DFT results

Q: What does r²SCAN+rVV10 give for TcN2Cl4 (I4/m)?
A: The total magnetic moment per atom is 0.00 Bohr magnetons per atom.

Q: What does r2SCAN meta-GGA give for Ti4C3N (Pm-3m)?
A: The density is 5.04 g cm⁻³, the energy relative to competing phases is -17 meV/atom, the energy of cohesion is 7.05 eV atom⁻¹ and the density of states at the Fermi level is 0.21 per eV per atom.

Q: What does r2SCAN meta-GGA give for La-123 (La-123)?
A: The density is 6.65 g cm⁻³, the energy relative to competing phases is 5 meV/atom, the energy of cohesion is 5.07 eV atom⁻¹ and the density of states at the Fermi level is 0.23 per eV per atom.

Q: What does r²SCAN+rVV10 give for EuPF6Cl (R3m) (remark: the magnetic order is undecided)?
A: The largest site-resolved magnetic moment is 6.80 μ_B, the magnetisation μ_0M is 0.59 T and the energy change from FM to the most stable non-FM ordering is 0.0 meV per magnetic atom.

Q: What does r2SCAN meta-GGA give for FeSbSe (Pmn21)?
A: The total magnetic moment per atom is 0.00 Bohr magnetons per atom.

Task: estimate the r2SCAN meta-GGA result for PdLi2O2 (Immm).
Answer: shear modulus G 49 GPa and Young's modulus E 126 GPa

Task: estimate the r²SCAN+rVV10 result for CuAuIn2Te4 (P-42m).
Answer: compression modulus 31 GPa

Task: estimate the r2SCAN meta-GGA result for Th2Co15Cu2 (R-3m).
Answer: largest site-resolved magnetic moment 1.83 μ_B, magnetisation μ_0M 1.11 T, magnitude of the spin polarisation P at the Fermi energy 64 % and energy change from FM to the most stable non-FM ordering 165 meV per magnetic atom

Task: estimate the an independent-particle absorption spectrum (r²SCAN+rVV10, shifted to HSE06's gap) result for magnesium cobalt hydride (I4mm) (gap: HSE06, wavelength: 589, thickness: 500).
Answer: computed blueshift of the optical absorption onset from the electronic band gap 1.63 eV, polarization-dependent absorption edge shift 0.07 eV, optical absorption coefficient α at 589 nm 0.00 per μm, photovoltaic efficiency limit for an absorber thickness of 500 nm 2.8 %, n(589 nm) 2.68 and optical birefringence at 589 nm 0.499

Task: estimate the r²SCAN+rVV10 result for bromine monofluoride (Cmc21).
Answer: volume per atom 22.4 Å3/atom

Task: estimate the HSE06 hybrid DFT result for AcLiSiO4 (Pbcn).
Answer: ΔE_f -3.06 eV atom⁻¹

Q: What does r2SCAN meta-GGA give for Be3OsV3 (P6mm)?
A: The ΔE_f is -0.26 eV atom⁻¹.

Q: What does r²SCAN+rVV10 give for CuLi5SbAs (Pmma)?
A: The ΔE_f is -0.62 eV atom⁻¹.

Q: What does DFT (PBE) give for FeCu5S12 (P2/m) (ISPIN = 1)?
A: The volume per atom is 16.2 Å3/atom.

Q: What does r2SCAN meta-GGA give for NbCuBa2O6 (Fm-3m)?
A: The largest site-resolved magnetic moment is 0.97 μ_B, the magnetisation μ_0M is 0.00 T and the energy change from FM to the most stable non-FM ordering is -107 meV per magnetic atom.

Q: What does r2SCAN meta-GGA give for LuK3Br6 (R-3c)?
A: The high-frequency dielectric constant ε_∞ (r2SCAN) is 2.80.